{"compound": "clean Ru(0001)", "system": "surface Ru atom (bonded to 9 Ru, and to C and Hf of the adsorbate; 0.1 Å above the adsorbate-free surface's top heavy atom) beside reacted HfCp2Me2 (split into C11H13Hf (on Ru) and CH3 (on Ru)), surface coverage 0.99 nm⁻²", "method": "r²SCAN ΔSCF on r²SCAN+rVV10 geometries", "remark": "its lab check passed, but had no case like this; other products may be lower", "Ru 3d5/2 binding energy (referenced to the Fermi level, calibrated to one measured line) [eV]": 279.76, "ruthenium 3d5/2 core-electron binding energy shift (ΔCEBE) from the same level in the substrate [eV]": -0.23, "initial-state term of ΔEB(Ru 3d5/2) relative to the substrate line [eV]": -0.28, "relaxation contribution to the Ru 3d5/2 chemical shift with respect to the substrate peak [eV]": 0.05}